1. shorted FeCAP made of (001)-oriented Pca21 HfO2 and Mo(110) electrodes, 8 cation planes thick, bcc Mo strained to fit the film, abrupt single-domain model, polarization counted from cubic fluorite, with 1 O removed for each outermost cation at its top interface, polarized away from the top interface: LDA on r2SCAN+rVV10 geometries (remark: not checked against measurements) shift of the top interface's electron barrier from the stoichiometric interface's -0.26 eV
2. a shorted capacitor of polar (Pca21) Hf0.5Zr0.5O2 (001) between Ti-ended TiN(111) electrodes, 8 cation planes thick, ordered alloy, rock-salt TiN strained to fit the film, abrupt single-domain model, polarization counted from cubic fluorite, with Ta in place of all the outermost cations and 1/2 O added for each outermost cation at its top interface, polarized away from the top interface: TASK on r2SCAN+rVV10 geometries (remark: not checked against measurements; the film became distorted at an interface; the reference film became distorted at an interface) shift of the top interface's electron barrier from the stoichiometric interface's 0.43 eV
3. wurtzite-phase Al0.67Sc0.33N(0001) layer between two molybdenum (110) contacts held at the same potential, 8 cation planes thick, ordered alloy with zigzag chains of the rarer cation, bcc Mo strained to fit the film, abrupt single-domain model, with 1/3 N added for each outermost cation at its top interface, polarized away from the top interface: r2SCAN+rVV10 (remark: not checked against measurements; an electrode reconstructed) shift of the top interface's electron barrier from the stoichiometric interface's 0.12 eV
4. FE Hf0.5Zr0.5O2(001) (Pca2_1) between Si-terminated CoSi2(001) plates with no voltage across them, 8 cation planes thick, ordered alloy, fluorite-type CoSi2 strained to fit the film, abrupt single-domain model, polarization counted from cubic fluorite, with 1/2 N added for each outermost cation at its top interface, polarized toward the top interface: PBEsol on r2SCAN+rVV10 geometries (remark: not checked against measurements; the electrode is strained by up to 5.1%) shift of the top interface's electron barrier from the stoichiometric interface's -0.47 eV